Computed values

When TaGeSi (space group P3₂12) is calculated with PET-MAD-S 1.6 (machine-learned potential), the formation enthalpy is -0.31 eV per atom.
When an α-quartz SiO₂(0001) slab (t_film = 7.3 Å) is calculated with PBE, the ionization energy is 8.49 eV. When SiO2 (amorphous) is measured, the ionisation energy is 9.4 eV.
We ran HSE06@PBE on an α-GaN(10-10) slab (t_film = 5.5 Å) and found that its calculated energy gap is 3.11 eV. As measured, bulk GaN (wurtzite, P63mc) has a band gap of 3.42 eV.
We ran PBE on GeSnSi₂O₈ (space group Immm) and found that its bulk modulus B0 is 226 GPa.
We ran vdW-DF-cx on an IrRu₂(001) slab (space group C2/m) (t_film = 12.5 Å) (remark: doubtful: it includes the strain energy of another functional's geometry) and found that its surface energy per unit area is 3.84 J/m².
When a neutral missing Sn atom in SnSi₇ (space group P3m1) (32-atom supercell) is calculated with PBEsol, the density of electronic states g(E) within roughly 0.4 eV on either side of the Fermi level is 0.223 states/eV per atom.
When the (11-20) surface of TlYS2 (space group R-3m) (7.9 Å film) is calculated with LDA (remark: doubtful: it includes the strain energy of another functional's geometry), the surface energy per unit area is 0.77 J/m².
When SnO (space group Pbcm) is calculated with vdW-DF-cx, the formation enthalpy is -1.36 eV per atom. When SnO (P4/nmm) is measured, the formation enthalpy is -70 kcal/mol.
We ran rSCAN on AlGa3As3Sb (space group Pmm2) and found that its hole conductivity effective mass (directional harmonic mean) is 0.277 m₀.
We ran PET-MAD-S 1.6 (machine-learned potential) on MoHfP (space group P-62m) and found that its V/N is 15.7 Å3/atom.
When a neutral Ir-on-Al antisite defect in B2 AlIr (space group Pm-3m) (Al-rich case, periodic cell with 32 atoms) is calculated with PET-MAD-S 1.6 (machine-learned potential), the formation energy E_f is 5.63 eV.
When a rock-salt ScS(110) slab (t_film = 3.6 Å) is calculated with optB86b-vdW, the density of electronic states g(E) within roughly 0.2 eV on either side of the Fermi level is 1.032 states/eV per atom.